DFT results

Crystal; Symmetry; Method; Energy of formation [eV/atom]
BaIn2Ga intermetallic; Amm2; r²SCAN; -0.44
Ba2Pd6InBi intermetallic; C2/m; r²SCAN; -0.56